Formula & Space group & Case & Functional & Computed bandgap energy [eV] \\
\hline
VPd3Cu2 & - & (101) film, about 13 Å thick ({301} on the underlying tetragonal axes), with Zn for the outermost Cu & HSE06 hybrid DFT & 0.00 \\
Y6Sb5Se & C2/m & (010) surface, 6.4 Å film & HSE06 hybrid DFT & 0.00 \\
Au$_{2}$GaSn$_{2}$ (010) & Cmc2$_{1}$, no. 36 & t$_{film}$ = 13.0 Å & MGGAC & 0.00 \\
BaMgSeSO8 & R3 & - & HSE06 hybrid DFT & 6.46 \\
Li3As & Immm & - & evGW@r2SCAN & 2.08 \\
NbAu2 & I4/mmm & (001) surface, 6.0 Å film & HSE06 hybrid DFT & 0.00 \\
V$_{5}$Si (010) & Cmmm, no. 65 & t$_{film}$ = 12.2 Å & HSE06 hybrid DFT & 0.00 \\
Sr$_{2}$AgO$_{2}$Br (11$\bar{2}$0) & R$\bar{3}$m, no. 166 & t$_{film}$ = 8.0 Å & HSE12s & 3.47 \\
Ti$_{3}$Nb$_{2}$Ru$_{5}$ (110) & P2/m, no. 10 & t$_{film}$ = 11.2 Å & HSE06 hybrid DFT & 0.00 \\
Hg4Zn4SeSTe6 & No. 1 & - & HSE06 hybrid DFT & 0.72 \\
CuO2Br & - & (11-20) film, about 9 Å thick (on the ordered crystal's own axes), with Ni for the outermost Cu & HSE06 hybrid DFT & 0.00 \\
Tl$_{2}$CdGeS$_{4}$ (100) & I$\bar{4}$2m, no. 121 & t$_{film}$ = 11.5 Å & r2SCAN meta-GGA & 1.42 \\
La6As2S & C2/m & - & DFT (PBEsol) & 0.00 \\
WSTe & R3m & sheet, 2 layers & evGW0@r2SCAN & 1.18 \\
HgGe$_{2}$Se$_{2}$Te & Cm, no. 8 & - & HSE06 hybrid DFT & 0.00 \\
CoSI & C2/m & sheet, 2 layers & GW (G0W0 from PBEsol) & 0.94 \\
Sr$_{4}$BiBr$_{5}$ & C2/m, no. 12 & - & r2SCAN meta-GGA & 1.64 \\
YZrZn$_{2}$ (110) & Fm$\bar{3}$m, no. 225 & t$_{film}$ = 4.8 Å & HSE06 hybrid DFT & 0.00 \\
AuAg$_{2}$In (100) & I$\bar{4}$m2, no. 119 & t$_{film}$ = 8.3 Å & HSE06 hybrid DFT & 0.00 \\
PdIn$_{4}$ (101) & P4/nbm, no. 125 & t$_{film}$ = 4.3 Å & DFT (PBEsol) & 0.00 \\
Cd$_{2}$ZnSeTe$_{2}$ (010) & Cm, no. 8 & t$_{film}$ = 6.6 Å & HSE06 hybrid DFT & 2.42 \\
TaCrN & P31m & (10-10) surface, 8.7 Å film & HISS & 0.00 \\
Sr$_{2}$Au$_{2}$Bi & Cmmm, no. 65 & - & WC & 0.00 \\
Sr$_{2}$HfZrSb$_{4}$ & P2/m, no. 10 & - & r2SCAN meta-GGA & 0.00 \\